- α-Ga2O3 (R-3c) containing 1.3×10²¹ cm⁻³ substitutional Ce on Ga sites (3.12% site fraction), periodic array of neutral dopants, at the undoped r2SCAN lattice, no spin-orbit coupling: TASK on r2SCAN geometries (remark: not checked against measurements; dopant states pin the Fermi level, so the carrier count is an estimate) theoretical VBM-referenced mean energy of the in-gap impurity band (IB) for minority spin 0.28 eV, theoretical E_min − EV for the minority-spin impurity band in the band gap 0.12 eV, theoretical top of the minority-spin in-gap impurity band relative to the VBM 0.38 eV, occupancy of the minority-spin in-gap impurity band 100 %, degree of localisation on Ce of the minority-spin impurity band in the gap 8 %, degree of localisation of the minority-spin in-gap impurity band on the atoms neighbouring Ce 48 %
- 3C-SiC (F-43m) at a substitutional Zn doping level of 7.6×10²⁰/cm³ (1.56% of C sites), periodic array of neutral dopants, at the undoped r2SCAN lattice, no spin-orbit coupling: TASK on r2SCAN geometries (remark: not checked against measurements) theoretical VBM-referenced mean energy of the in-gap impurity band (IB) for minority spin 1.84 eV, theoretical E_min − EV for the minority-spin impurity band in the band gap 1.71 eV, theoretical top of the minority-spin in-gap impurity band relative to the VBM 2.10 eV, occupancy of the minority-spin in-gap impurity band 89 %, degree of localisation on Zn of the minority-spin impurity band in the gap 28 %, degree of localisation of the minority-spin in-gap impurity band on the atoms neighbouring Zn 29 %